Computed values

Formula	Case	Functional	Remark	Largest harmonic vibrational wavenumber with only the defect atoms free to move [cm^-1]	AIM charge q(F) of that atom [e]
substitutional F at the O site in amorphous InGaZnO4	charge -1, as a fluoride ion, with two electrons trapped near it, with F bonded to Zn at 2.11 Å, In at 2.25 Å, In at 2.33 Å, In at 2.58 Å	r²SCAN	a learned potential made the glass	345	-0.82